DFT results

Task: estimate the Stillinger-Weber (force field) result for rhombohedral Cd₅SSe₄ [R3m].
Answer: volume 27.1 Å³ per atom